Simulation summary

tetragonal Ru2ZrHfAs2 in P-4m2
functional: PBEsol
formation enthalpy: -0.55 eV/atom

cubic ZnS
functional: mBJ
calculated bandgap: 3.73 eV
experiment: band gap = 3.6 eV (sphalerite, at Γ)